First-principles data

When La₂Ni₆ZnGe [C2/m, #12] is calculated with DFT-r2SCAN, the absorption of a small sphere in water (400 to 700 nm) is 19 μm²/μm³ and the absorption of a small sphere in water (700 to 1350 nm) is 4.0 μm²/μm³.
We ran DFT-r2SCAN on Y₂MgPt₃Ga₄ [P-4m2, #115] and found that its absorption of a small sphere in water (400 to 700 nm) is 25 μm²/μm³ and its absorption of a small sphere in water (700 to 1350 nm) is 5.2 μm²/μm³.